Q: What does LDA give for Mg3Pd4Pb2 (P-3m1, trigonal) (remark: doubtful: it includes the strain energy of another functional's geometry)?
A: The formation energy is -0.46 eV/atom.

Q: What does PBEsol give for Nb3FeCu (Fmmm, orthorhombic)?
A: The formation energy is 0.13 eV/atom.

Task: estimate the r2SCAN result for Ta2Mn3Al (P4/mmm, tetragonal).
Answer: formation energy -0.13 eV/atom

Task: estimate the rMS-RPBEl result for V2Nb3MoC4 (P3m1, trigonal).
Answer: formation energy -0.21 eV/atom